Computed values

DFT-PBEsol gives ordered In0.8Ga0.2P0.8Sb0.2(100) surface (Imm2) (4.2 Å thick) an electron affinity of 4.12 eV. DFT-PBEsol gives RhAsTe(010) surface (Pca21) (12.3 Å thick) an electron affinity of 4.65 eV. DFT-PBEsol gives CsAgSe4(100) surface (P212121) (8.6 Å thick) an electron affinity of 3.78 eV. HISS gives an atomically thin sheet of Cu2SnBr6 (R-3) (1L) an electron affinity of 4.97 eV. DFT-PBEsol gives a (001) film of AgBS2 (about 9 Å thick (on the ordered crystal's own axes), with Te for the outermost S) an electron affinity of 4.13 eV. r2SCAN+D3(BJ)-ATM predicts that Ag2SiTe3(010) surface (Cc) (13.3 Å thick) has an electron affinity of 4.53 eV. r2SCAN+rVV10 predicts that CoRhF6(11-20) surface (R-3) (7.4 Å thick) has an electron affinity of 7.53 eV. MGGAC gives Rb2MoO2S2(001) surface (C2/c) (8.4 Å thick) an electron affinity of 3.12 eV.